DFT results

r2SCAN+rVV10 run on triclinic ZrIn3F7 (#1) finished: Zr-site V_zz = 1.79 ×10²¹ V/m², EFG asymmetry parameter η at the Zr site = 0.99, magnitude of the Zr quadrupole coupling constant = 7.60 MHz, highest NQR transition frequency for Zr = 2.02 MHz
r2SCAN+rVV10 run on tetragonal Mg2KRb2Cl7 (#139) finished: Rb-site V_zz = -1.08 ×10²¹ V/m², EFG asymmetry parameter η at the Rb site = 0.00, magnitude of the Rb quadrupole coupling constant = 3.48 MHz, highest NQR transition frequency for Rb = 1.74 MHz, K-site V_zz = 0.168 ×10²¹ V/m², EFG asymmetry parameter η at the K site = 0.00